Calculated properties

cubic perovskite potassium manganese trifluoride (No. 221); PBE; largest on-site spin moment: 4.137 μB; vs observed: ordered moment = 5.1 μB (perovskite, for Mn, neutron diffraction)
rhombohedral Mn2BiSbO6 (No. 146), spin-polarized, FM; SCAN; largest on-site spin moment: 3.817 μB
monoclinic NiFeCl4 (No. 12), uniaxial strain ε = -1.6% along [010]; rev-vdW-DF2; largest on-site spin moment: 3.538 μB; elastic strain energy: 1.357 meV/atom; axial stress under uniaxial loading (tensile positive): -1.157 GPa
trigonal CrZrN2 (No. 164); HSE06 (remark: not the ground state); largest on-site spin moment: 2.372 μB
hexagonal ReMo3S4Se4 (No. 187), ε_biax = +2% in the (0001) plane, all other strains zero; PBE+D3(BJ) (remark: doubtful); largest on-site spin moment: 0.160 μB
trigonal cobalt(II) chloride (No. 164); vdW-DF-cx; largest on-site spin moment: 2.474 μB; vs observed: CoCl2 (rhombohedral, R-3m): ordered moment = 3.1 μB (for Co, neutron diffraction)
triclinic FeRuP6O18 (No. 2); r2SCAN; largest on-site spin moment: 4.240 μB
galaxite (manganese aluminum oxide); optB86b-vdW+U (remark: not the ground state); largest on-site spin moment: 4.552 μB; vs observed: ordered moment = 3.7 μB (spinel, for Mn, neutron diffraction)
monoclinic Ni4CdO7 (No. 15); r2SCAN; largest on-site spin moment: 1.750 μB
tetragonal MnTiSr2O6 (No. 123); LAK (remark: not the ground state); largest on-site spin moment: 2.705 μB
ZrTiFeCo3 (P-3m1); PBE; largest on-site spin moment: 1.920 μB
tetragonal Mn9BaGe4 (No. 140); PBE; largest on-site spin moment: 2.120 μB
LaNdSe6, two-dimensional crystal; r2SCAN+D3(BJ); largest on-site spin moment: 3.048 μB
tetragonal V2KCs3F12 (No. 115); PBE+U; largest on-site spin moment: 0.980 μB
orthorhombic VSrF6 (No. 67); PBE+U; largest on-site spin moment: 1.010 μB
trigonal VSi3C4 (No. 156), same cell size and shape as ZrSi3C4; PBE; largest on-site spin moment: 0.799 μB